- Be4SiP4(111) slab (P-43m, no. 215): r²SCAN specific surface energy 0.98 J/m²
- NaThS2(10-14) slab (R-3m, no. 166): r2SCAN+rVV10 specific surface energy 0.63 J/m²
- CrVON(111) slab (Pmm2, no. 25): r²SCAN specific surface energy 1.77 J/m²
- CuPd3O4(011) slab (Pnnm, no. 58): r2SCAN+rVV10 specific surface energy 1.73 J/m²
- SrPd2Sn (R-3m), (10-14) surface: PBEsol specific surface energy 0.72 J/m²
- ScHfCu2(100) slab (Fm-3m, no. 225): r²SCAN specific surface energy 2.00 J/m²
- MnCo(100) slab (Pm-3m, no. 221): r²SCAN specific surface energy 2.32 J/m²
- Cu2CdSiS4(010) slab (Pc, no. 7): r²SCAN specific surface energy 0.37 J/m²
- Mg6Cd2SeS7(11-21) slab (P3m1, no. 156): r²SCAN specific surface energy 0.63 J/m²
- NaTiS2(10-12) slab (P6_3/mmc, no. 194): r²SCAN specific surface energy 0.51 J/m²
- PbBiTe4 (R-3m), (01-18) surface: r²SCAN specific surface energy 0.30 J/m²
- Ta6O (C2/c), (13-2) surface: r²SCAN specific surface energy 2.33 J/m²
- YB6 (Pm-3m), (111) surface: r²SCAN specific surface energy 1.42 J/m²
- TiAl5 (P6322), (0001) surface: r²SCAN specific surface energy 1.30 J/m²
- VO2(110) slab (Pbcn, no. 60): r²SCAN specific surface energy 1.05 J/m²
- orthorhombic Bi2MoO6(110) slab: r²SCAN specific surface energy 0.57 J/m²
- Pb4Sn2TaSbO13(110) slab (P2_1, no. 4): r²SCAN (remark: may be polar) specific surface energy 1.01 J/m²
- K3Cu5Se5 (C2221), (132) surface: r2SCAN+rVV10 specific surface energy 0.33 J/m²
- ReMnB4(012) slab (Pmmn, no. 59): r²SCAN specific surface energy 3.06 J/m²
- NiAs-type MgPo (P63/mmc), (10-11) surface: r2SCAN+rVV10 specific surface energy 0.48 J/m²
- TlFeOF2 (P4/mmm), (110) surface: r2SCAN+U specific surface energy 0.40 J/m²
- SrPb2Ge2O7 (R-3c), (10-11) surface: r²SCAN (remark: perhaps lowered by a distortion) specific surface energy 0.68 J/m²
- AlSnSbO6 (P312), (11-22) surface: r²SCAN specific surface energy 1.63 J/m²
- Hf4IrPt3Sn4(110) slab (P-43m, no. 215): r²SCAN specific surface energy 1.87 J/m²
- BaHfSe3(10-10) slab (P6_3/mmc, no. 194): r2SCAN+U specific surface energy 0.41 J/m²
- BiTaO4 (P-1), (2-10) surface: r²SCAN specific surface energy 0.81 J/m²
- ScCo4In(311) slab (F-43m, no. 216): r²SCAN specific surface energy 1.92 J/m²
- Sc2WC3(131) slab (C2/m, no. 12): r²SCAN specific surface energy 1.31 J/m²
- Ba12CoHf10TaO36(10-17) slab (R3m, no. 160), no spin: r2SCAN+rVV10 specific surface energy 1.45 J/m²
- chalcopyrite MgSiN2 (I-42d), (101) surface: r2SCAN+rVV10 specific surface energy 2.89 J/m²
- PbGeO4(001) slab (I4_1/a, no. 88): r²SCAN specific surface energy 0.77 J/m²
- Ba3Sr3Ag4Te14(10-12) slab (P6_3/m, no. 176): r2SCAN+rVV10 specific surface energy 0.43 J/m²